Computed values

K1 O4 Os1 Rb2 (I4/mmm)
functional: r²SCAN
electrons per atom (filled shells, Rb 4p): 6.0
band centre from the valence band top (filled shells, Rb 4p): -11.02 eV
electrons per atom (filled shells, K 3p): 5.9
band centre from the valence band top (filled shells, K 3p): -14.18 eV
electrons per atom (filled shells, Os 5d): 5.4
band centre from the valence band top (filled shells, Os 5d): -4.70 eV

C6H4F3N (P212121)
functional: r2SCAN+rVV10 shifted to the HSE06 gap
refractive index at long wavelengths: 1.70
electronic permittivity: 2.89
refractive index at 589 nm: 1.74
birefringence at long wavelengths: 0.308
birefringence at 589 nm: 0.344
Abbe number: 23

Mn1 Se4 Sr1 Y1 (P2₁/m)
functional: r2SCAN+rVV10
electron mass (along b): 0.10 m_e
electron mass (at 13° from c): 9.1 m_e
electron mass (at 13° from the normal to the bc plane): 21 m_e

As2 Ba1 La1 S6 (P2₁/c)
functional: r2SCAN+rVV10
elastic constant (C44): 22.7 GPa
elastic constant (C55): 25.7 GPa
elastic constant (C66): 16.5 GPa
elastic constant (C15): 7.7 GPa
elastic constant (C25): 2.2 GPa
elastic constant (C35): 5.8 GPa

Ag2 Al1 In1 Pd2 Zr2 (P-4m2)
functional: r²SCAN
unscreened plasma energy of free electrons: 3.69 eV
least unscreened plasma energy over polarisations: 3.51 eV
lowest plasmon: 13.03 eV
sunlight absorbed by an opaque piece: 50 %
daylight through a 10 nm film: 34 %
width of hyperbolic range: 0.00 eV

MgHg2CdS4 (I-42m)
functional: HSE
computed least direct gap: 1.73 eV
computed band gap with spin-orbit coupling: 1.72 eV
computed least direct gap with spin-orbit coupling: 1.72 eV

Al1 H5 Mg1 (C222₁)
functional: r²SCAN
energy of formation: -0.14 eV per atom

Hf5CN4 (I4/m)
functional: r²SCAN
shear modulus: 179 GPa
Young's modulus: 441 GPa
Poisson ratio: 0.23
density: 13.5 g/cm³
hydrostatic bulk modulus: 274 GPa
universal anisotropy index: 0.20

Ir1 Ni4 Pd1 (P4/mmm)
functional: r²SCAN
states at Fermi level with spin-orbit coupling: 1.41 per eV per atom

Au1 Ge2 Si1 Sr2 (Fmmm)
functional: r²SCAN
mean interband ε2 from 800 to 2500 nm: 19

Tl2S (P31m)
functional: r2SCAN+rVV10
nearest neighbours (Tl–S): 2.84 Å

Sc3Cu4Sn2 (P-62m)
functional: r²SCAN
reflectance (450 nm): 46 %
reflectance (550 nm): 50 %
reflectance (633 nm): 52 %
reflectance (650 nm): 53 %

ordered CoGa₀.₈Al₀.₂ (P4/mmm)
functional: r²SCAN
shear modulus: 97.3 GPa
Young's modulus: 248 GPa
Poisson ratio: 0.28
density: 8.61 g/cm³
hydrostatic bulk modulus: 184 GPa
universal anisotropy index: 0.79

Cu1 La2 Pd4 Zn3 (P-4m2)
functional: r²SCAN
interband ε2 (0.5 eV): 72
interband ε2 (0.75 eV): 67
interband ε2 (1 eV): 42
interband ε2 (1.25 eV): 24
interband ε2 (1.5 eV): 20
interband ε2 (2 eV): 13

Ac3 I1 O4 (P4/mmm)
functional: r²SCAN
quadrupole coupling size (I): 42.7 MHz
highest NQR line (I): 12.8 MHz

Ni5 Pt7 (P-1)
functional: r²SCAN
energy of formation: -0.08 eV per atom

Bi2 Ca1 Cs2 Sr1 (P-4m2)
functional: r2SCAN+rVV10
hole mass (in the ab plane): 6.2 m_e
hole mass (along c): 4.5 m_e

Ba1 Br6 Cs2 Tl1 (P2₁/c)
functional: r2SCAN+rVV10
volume: 40.5 Å³ per atom

Ba2 Ge5 N8 (Pmn2₁)
functional: r²SCAN
elastic constant (C11): 273 GPa
elastic constant (C12): 65.3 GPa
elastic constant (C13): 67.3 GPa
elastic constant (C22): 215 GPa
elastic constant (C23): 106 GPa
elastic constant (C33): 236 GPa

C13H13NO3S (P21)
functional: r2SCAN+rVV10
quadrupole coupling size (S): 3.96 MHz
highest NQR line (S): 2.02 MHz

Li2 Mg1 Se4 Te1 (Imma)
functional: r2SCAN shifted to the HSE06 gap
computed onset above band gap: 0.78 eV
onset of direct absorption at 10 per μm: 1.88 eV
direct absorption at 589 nm: 22 per μm
efficiency of an ideal solar cell 0.5 μm thick by direct absorption: 11.1 %

Ba3 C4 Rh1 (C2/m)
functional: r²SCAN
remark: metallic, and in good metals electrons carry most of the heat
bulk over shear modulus: 2.77
longitudinal sound speed: 3.58 km/s
transverse sound speed: 1.76 km/s
mean sound speed: 1.98 km/s
Debye temperature: 211 K
minimum lattice thermal conductivity: 0.51 W/(m K)

Cs1 O3 Pb1 Y1 (P2₁/m)
functional: r2SCAN+rVV10
electron mass (along a): 0.83 m_e
electron mass (along b): 0.97 m_e
electron mass (normal to the ab plane): 44 m_e

Au1 Hf1 Ni1 (Cmcm)
functional: r²SCAN
mean interband ε2 from 800 to 2500 nm: 9.3

Er6NiI10 (P-1)
functional: r2SCAN+rVV10
elastic constant (C44): 14.6 GPa
elastic constant (C55): 14.7 GPa
elastic constant (C66): 15.1 GPa
elastic constant (C14): 0.2 GPa
elastic constant (C15): -0.8 GPa
elastic constant (C16): -1.0 GPa

Al1 Hf2 Ni4 Si3 (P-4m2)
functional: r²SCAN
remark: metallic, and in good metals electrons carry most of the heat
bulk over shear modulus: 2.86
longitudinal sound speed: 5.59 km/s
transverse sound speed: 2.73 km/s
mean sound speed: 3.07 km/s
Debye temperature: 383 K
minimum lattice thermal conductivity: 1.1 W/(m K)

Br2 Gd2 Ge1 (P-3m1)
functional: r2SCAN+rVV10
mean spins with what they induce (Gd): 7 μB

MgV2I6 (C2/m)
functional: HSE
computed band gap: 3.73 eV

In1 Mo1 Zr6 (R-3)
functional: r²SCAN
reflectance (450 nm): 55 %
reflectance (550 nm): 59 %
reflectance (633 nm): 59 %
reflectance (650 nm): 60 %

Al1 Ca1 In1 (P-6m2)
functional: r²SCAN
nearest neighbours (In–Al): 2.74 Å
nearest neighbours (Ca–In): 3.34 Å

Ba7 Pt3 Sr1 (Cm)
functional: r2SCAN+rVV10
mean Bader charge (Ba): 0.70 e
mean Bader charge (Sr): 0.89 e
mean Bader charge (Pt): -1.88 e

O5 Ta1 W1 (C2/c)
functional: r2SCAN+U
electron density of states mass: 1.9 m_e
effective density of conduction states at 300 K: 6.7e+19 per cm³
distance to the next conduction band of its spin: 0.00 eV
hole mass: 3.3 m_e
hole density of states mass: 7.3 m_e
effective density of valence states at 300 K: 4.9e+20 per cm³